First-principles data

the reaction Mo((CH3)3CN)2(N(CH3)2)2* → Mo(CH3C(CH2)(CH3)N)((CH3)3CN)(N(CH3)2)2* + H* on Si-terminated tetragonal MoSi2(112) precovered with 2.4 N(CH3)2 per nm² (surface cell area 1.65 nm²) was studied in RPBE//rev-vdW-DF2 (remark: the layer rearranges into a higher form than its reference, and a lower one may exist), where its E_a,app (from the gas-phase reactant) equals 4.09 eV.
Within PBEsol with a finer k-mesh on r2SCAN+rVV10 geometries, a short-circuited Pt(001)/BaTiO3(001)/Pt(001) capacitor with a tetragonal P4mm film (17 cation planes thick, ending in BaO, fcc Pt strained to fit the film, abrupt single-domain model, with Pb in place of all the outermost cations at its top interface, at the bottom electrode) (remark: the same calculation in r2SCAN+rVV10 missed its lab check; includes any change in the interface's bonding) is found to have a Φ_n(P away from electrode) − Φ_n(P toward electrode) of -0.46 eV.
Within HSE06, P on F's site in rhombohedral YOF [R-3m] (remark: an unsure finite-size correction; the host's gap may be too narrow) is found to have a trap level E_t − E_v (+6/+4) of 2.10 eV.
Within r2SCAN+rVV10, a single Ru atom adsorbed on Ag(111) at a biaxial strain of −1.5% is found to have a nearest-neighbour distance to Ag at the saddle point for the most facile hop of 2.63 Å, a height above the topmost atom of the clean surface at the saddle point of the lowest-barrier hop of 2.01 Å, a Bader charge at the transition state of the lowest-barrier hop of 0.16 e and an abs(μ_spin) on the adatom (Hirshfeld, easiest-hop saddle) of 2.81 Bohr magnetons.